Computed values

With MACE-MPA-0 (machine-learned potential), we obtain for In2GaAlO6 (R3) (-2.4% uniaxial strain along [1-100]) an energy relative to the unstrained cell of 4.873 meV/atom and a uniaxial stress, positive in tension of -5.953 GPa. Calculations on β-Nb$_{2}$N with PW91 yield a density of states within about 0.2 eV of the Fermi level of 0.384 states/eV per atom.